First-principles data

HSE06-D3(BJ)//r2SCAN+rVV10 run on amorphous SiO2 with 4.1 OH per nm², reaction O-H* + HfCl4 → O-HfCl3* + HCl, 1.45 nm² cell (remark: r2SCAN+rVV10 missed its lab check on barriers; one patch of a glass that a learned potential made; the slab has a lower form) finished: activation barrier from the adsorbed state = 0.63 eV, transition-state energy relative to the separated reactants = -0.73 eV
r2SCAN with semicore states run on InGaZnO₄ in a low-density amorphous state at 4.75 g/cm³, O atom (bonded to 2 In and 1 Zn at 1.89 to 2.07 Å), defect-free, melt-quenched sample 7 (remark: such values missed their lab check; a learned potential made the glass) finished: oxygen-17 quadrupolar coupling C_Q = 5.26 MHz
PBEsol on HSE06 geometries run on diamond cubic Si (Fd-3m), As on Si's site next to interstitial C, charge 0, spin 1/2, about Cs symmetry, nucleus: Si with 1 C at 1.85 Å and 3 Si at 2.35 to 2.44 Å, 1.85 Å from the atom with the most spin (remark: sensitive to the k-mesh) finished: spin-up minus spin-down electron count in the atom's Voronoi cell = 0.018 electrons
r2SCAN+rVV10 run on free-standing (001) slab of tetragonal (P42/nmc) HfO₂ with 2 cation layers, hkl in the 3.6 × 3.6 × 5.2 Å cell setting, 2 H₂O/25 Å² adsorbed on each face (remark: not checked against measurements; the film left that phase as it relaxed, and what it became depends on the search) finished: vertical distance from cation layer 1 to cation layer 2, counted from the surface and averaged over the upper and lower faces = 2.528 Å
PBEsol ΔSCF on r2SCAN+rVV10 geometries run on Ru(0001), with a quarter layer of O in hcp hollows (2×2), N atom (bonded to 2 C and Mo, and to Ru of the surface; one of 2 alike) of intact adsorbed Mo(NMe2)4, coverage 0.99 per nm² (remark: its lab check passed, but had no case like this; partly dissociated, with a bond stretched by over 18%) finished: binding energy of the N 1s photoemission line (zero at the Fermi level, calibrated using one measured line) = 398.06 eV
rev-vdW-DF2 run on the reaction BH2F* → BH2* + F* on Mo(111) finished: B–F distance in the transition state, breaking bond = 1.84 Å, transition-state imaginary-mode wavenumber with immobile slab atoms, sign dropped = 310 cm-1, Bader charge on the adsorbate in the transition state (net) = -1.09 e, ZPE correction to the forward barrier = -0.03 eV